Formula, Symmetry, Case, Theory, Remark, Distance between the Cd-Te neighbours that the load stretches most (at 12% mean linear strain) [Å], Distance between the Cd-Te neighbours that the load stretches most (at 14% mean linear strain) [Å], Distance between the Cd-Te neighbours that the load stretches most (at 16% mean linear strain) [Å], Distance between the Cd-Te neighbours that the load stretches most (at 18% mean linear strain) [Å], Distance between the Cd-Te neighbours that the load stretches most (at 20% mean linear strain) [Å]
Cd1 Te1, #216, "triaxial tension, σ1 = σ2 = σ3", r2SCAN, past the first instability in r2SCAN, 3.178, 3.235, 3.292, 3.349, 3.405